Computed values

| crystal | case | theory | remark | minimum N-Ti distance between adsorbate N and surface Ti [Å] | largest change in nitrogen-nitrogen bond length on adsorption [Å] | maximum change in N–H bond length upon adsorption [Å] |
|---|---|---|---|---|---|---|
| N2H4 on clean Ti(0001) | molecular adsorption, coverage 0.84 nm⁻² | r2SCAN+rVV10 | the slab's magnetism is unchecked; the slab's magnetism is probably much exaggerated; at best metastable, as a reacted form is lower in r2SCAN+rVV10 | 2.30 | 0.018 | 0.011 |